Computed values

With PBEsol on r2SCAN+rVV10 geometries, we obtain for an m-Hf0.5Zr0.5O2 (001) slab in vacuum (P21/c, 6 cation layers) (Hf and Zr in alternate planes, 2×1 cell, bare, doped with 1 La for Hf and 1 F for O per 53 Å² cell, dopants in the second cation layer at the face with the lower vacuum level before doping) (remark: not checked against measurements) a lanthanum dissolution energy (hexagonal La2O3 + HF in, monoclinic HfO2 + H2O out) of -0.862 eV per La and a vacuum-level step of the doped film minus that of the undoped film (each as the originally higher-level face minus the other) of -0.52 eV.